First-principles data

Cl–H bond scission in adsorbed HCl to give adatoms on nitrogen-precovered Mo(110) (8.0 N atoms/nm²), 1.12 nm² cell
functional: RPBE//rev-vdW-DF2
reverse reaction barrier with respect to separately adsorbed products: 1.47 eV